Benchmark for Sr3In2P4 (Pnnm)

Density
- expt.: 4.28 g/cm³ (orthorhombic, X-ray density)
- calculated, DFT (r2SCAN): 4.2 g/cm³
- calculated, hybrid DFT (HSE06): 4.21 g/cm³
- calculated, r2SCAN+rVV10: 4.27 g/cm³